Calculated properties

* CrW<sub>2</sub>N<sub>3</sub> (P-6m2, no. 187), in the W<sub>2</sub>MoN<sub>3</sub> lattice: DFT-PBE net magnetization 0.40 μB/atom
* NiCoRu<sub>2</sub> (P-6m2, no. 187): DFT-PBEsol net magnetization 0.19 μB/atom
* FeBa<sub>2</sub>TeO<sub>6</sub> (Fm-3m, no. 225): DFT-PBEsol net magnetization 0.41 μB/atom
* Al<sub>2</sub>Mn<sub>2</sub>CaO<sub>7</sub> (C2/c, no. 15): DFT-r2SCAN net magnetization 0.67 μB/atom
* MnP-type FeP (Pnma, no. 62), applied [010]–[001] shear of +2.25%: DFT-PBE net magnetization 0.00 μB/atom
* AgCo<sub>4</sub>Rh (P-6, no. 174), biaxial ε<sub>∥</sub> = +4.5%, (10-10) plane: DFT-PBE net magnetization 1.33 μB/atom
* Co<sub>8</sub>MoNbTa<sub>2</sub> (P3m1, no. 156): DFT-r2SCAN net magnetization 1.25 μB/atom
* L11 CoPt (R-3m, no. 166): DFT-PBE net magnetization 1.07 μB/atom [measured: CoPt (tetragonal, P4/mmm): saturation moment per atom 1.18 μB]
* Al<sub>6</sub>InCu<sub>5</sub>Eu (Imm2, no. 44): PBE+U net magnetization 0.00 μB/atom
* Mn<sub>2</sub>LuSi<sub>2</sub> (I4/mmm, no. 139): DFT-PBEsol net magnetization 0.67 μB/atom
* CrGe<sub>2</sub>S<sub>3</sub> (Immm, no. 71), -1.2% strain applied along the [001] axis: DFT-PBEsol net magnetization 0.67 μB/atom
* FeCrN<sub>2</sub> (P-4m2, no. 115): DFT-r2SCAN net magnetization 0.51 μB/atom
* Al<sub>3</sub>NiRhCo (P3m1, no. 156): DFT-PBEsol net magnetization 0.09 μB/atom
* Sn<sub>3</sub>Eu (Pm-3m, no. 221): DFT-r2SCAN (remark: not the ground state) net magnetization 1.72 μB/atom
* Mg3PdCo8 (P-4m2): DFT-PBEsol net magnetization 1.00 μB/atom
* VZrPb<sub>2</sub>S<sub>6</sub> (P-3m1, no. 164): optB86b-vdW net magnetization 0.05 μB/atom
* Co<sub>4</sub>La<sub>7</sub>C<sub>9</sub> (C2/m, no. 12): DFT-PBE net magnetization 0.00 μB/atom
* SrCo2O3 (Cmmm), +1.6% biaxial strain in the (010) plane, other dimensions held: DFT-PBE net magnetization 0.57 μB/atom
* SnVS<sub>3</sub>Se (P2<sub>1</sub>/m, no. 11), -0.75% strain applied along the [001] axis: PBE+D3(BJ) net magnetization 0.14 μB/atom
* Ga<sub>3</sub>NiSr (Cmcm, no. 63): DFT-PBE net magnetization 0.00 μB/atom
* RhPtCoFe (Pmmm, no. 47): BLYP net magnetization 1.27 μB/atom
* NiPdCo<sub>5</sub> (Cm, no. 8), biaxial ε<sub>∥</sub> = -1%, (001) plane: DFT-PBE net magnetization 1.34 μB/atom
* FeMoPBi (P3m1, no. 156): DFT-PBE net magnetization 0.32 μB/atom
* NiMnSe<sub>2</sub> (P-3m1, no. 164): DFT-PBEsol net magnetization 0.78 μB/atom
* Sc3V2Si3 (P63/mcm): DFT-PBE net magnetization 0.00 μB/atom
* V<sub>2</sub>TiWO<sub>8</sub> (C2/m, no. 12), +1.5% strain applied along the [100] axis: DFT-PBE net magnetization 0.31 μB/atom
* VNiNa<sub>2</sub>O<sub>4</sub> (C2/m, no. 12): DFT-PBE net magnetization 0.37 μB/atom
* GaTiO<sub>3</sub> (R3c, no. 161): DFT-HSE06 net magnetization 0.20 μB/atom
* Re<sub>2</sub>CrCa<sub>4</sub>O<sub>12</sub> (R-3m, no. 166): DFT-r2SCAN net magnetization 0.10 μB/atom
* VPBr, freestanding sheet, in-plane ε<sub>xx</sub> = ε<sub>yy</sub> = +2%: DFT (LDA) (remark: doubtful: the smearing may have much effect on the result) net magnetization 0.00 μB/atom
* Ni<sub>2</sub>PdCo<sub>2</sub>Fe<sub>5</sub> (P4/mmm, no. 123), under 2 GPa: DFT-PBE net magnetization 1.88 μB/atom
* MnZr<sub>3</sub>Hf<sub>4</sub> (Pmm2, no. 25), applied [001]–[010] shear of +3.38%: BLYP net magnetization 0.42 μB/atom